Ga/P co-substituted rutile TiO$_{2}$ (1 Ga and 1 P per 16 f.u., each replacing one Ti) (stress-free P1 phase, most stable arrangement tested, ideal rutile frame with a ≤ b, single-domain state at fixed strain and 0 K) was studied in r²SCAN+rVV10 with PBEsol's Born charges and ε∞ (remark: this method missed its lab check; the rutile cell can't hold a distortion that may lower it; the cell is polar, so this may be a frozen ferroelectric's response; undoped rutile TiO2 comes out much too soft), where its directionally averaged static relative permittivity ε$_{r}$ equals 144, its static dielectric tensor component ε$_{aa}$ equals 130, its static dielectric constant along b equals 130 and its total (ionic + electronic) dielectric constant in the c direction equals 173.
(Al, P) co-doped monoclinic Hf$_{0.5}$Zr$_{0.5}$O$_{2}$ (P21/c) with 3.12% Al and 3.12% P on the cation sites (zero stress, one Hf$_{15}$Zr$_{15}$AlPO$_{64}$ special quasirandom structure (SQS)) was studied in DFT-PBEsol, where its mean static dielectric constant at fixed strain equals 19.2, its smallest principal component of the clamped static dielectric tensor equals 16.2, its intermediate principal component of the static permittivity tensor (clamped) equals 19.8 and its ε$_{max}$^S (static, largest principal value) equals 21.7.